1. decomposition of surface-bound CH3CCH to surface-bound CH3CC and hydrogen adatom on Ru(0001): rev-vdW-DF2 carbon-hydrogen distance in the activated complex (bond being broken) 1.59 Å, modulus of the imaginary harmonic frequency of the transition structure on a rigid slab 908 cm-1, net Bader charge of the adsorbate at the transition state -0.64 e, zero-point energy correction to the forward activation energy -0.13 eV